DFT results

1. tetragonal CuZn₂AlTe₄ (I4̄2m, no. 121): HSEsol total magnetic moment per atom 0.00 μ_B/atom
2. CuAsSe (Pbcn): DFT (r2SCAN) total magnetic moment per atom 0.00 μ_B/atom
3. monoclinic YSb₁₅Br₄₈ (Cm, no. 8): HSE06+D3 total magnetic moment per atom 0.00 μ_B/atom
4. KMgIn3 (I-4m2): DFT (r2SCAN) total magnetic moment per atom 0.00 μ_B/atom
5. LuCrO4 (I41/amd): hybrid DFT (HSE06) total magnetic moment per atom 0.00 μ_B/atom
6. tetragonal Ti₄N₅ (I4/m, no. 87): DFT-PBEsol total magnetic moment per atom 0.00 μ_B/atom
7. orthorhombic GdAuZn₂ (Cmcm, no. 63): DFT (r2SCAN) total magnetic moment per atom 1.91 μ_B/atom
8. tetragonal BeCdGe₂As₄ (I4̄, no. 82): r2SCAN+rVV10 total magnetic moment per atom 0.00 μ_B/atom
9. Cs2AuPS4 (Pbcm): DFT (r2SCAN) total magnetic moment per atom 0.00 μ_B/atom
10. Zn3BeO4 (Pmn21): hybrid DFT (HSE06) total magnetic moment per atom 0.00 μ_B/atom
11. orthorhombic Cr₃B₄ (Immm, no. 71): DFT (r2SCAN) total magnetic moment per atom 0.00 μ_B/atom
12. Hg5TeSe4 (I-4m2): DFT (r2SCAN) total magnetic moment per atom 0.00 μ_B/atom
13. tetragonal Ti₂Ga₃Al (I4̄m2, no. 119): DFT (r2SCAN) total magnetic moment per atom 0.00 μ_B/atom
14. orthorhombic La₂Zn₅Al (Cmcm, no. 63): r2SCAN+rVV10 total magnetic moment per atom 0.00 μ_B/atom
15. orthorhombic Zr₄GaC₂ (Cmcm, no. 63): DFT (r2SCAN) total magnetic moment per atom 0.00 μ_B/atom
16. TiMnGe (P-62m): DFT (r2SCAN) total magnetic moment per atom 0.86 μ_B/atom
17. monoclinic Tb₆AuSb₅ (C2/m, no. 12): DFT (r2SCAN) (remark: 4f moments left out) total magnetic moment per atom 0.00 μ_B/atom
18. YScO3 (Pnma): r2SCAN0 total magnetic moment per atom 0.00 μ_B/atom
19. hexagonal Pd₂SbTe (P6̄m2, no. 187): r2SCAN+rVV10 total magnetic moment per atom 0.00 μ_B/atom
20. pseudobrookite Fe₂TiO₅: r2SCAN+U+rVV10 total magnetic moment per atom 0.00 μ_B/atom
21. triclinic CaZn₁₅Si₈O₃₂ (P1, no. 1): r2SCANh total magnetic moment per atom 0.00 μ_B/atom
22. monoclinic In₂₄RhSi₂₃O₇₂ (C2, no. 5): DFT (r2SCAN) (remark: the magnetic order is undecided) total magnetic moment per atom 0.01 μ_B/atom
23. PdAl2 (Fm-3m): DFT (r2SCAN) total magnetic moment per atom 0.00 μ_B/atom
24. monoclinic LiNb₅O₈ (P2₁/c, no. 14): DFT (r2SCAN) total magnetic moment per atom 0.00 μ_B/atom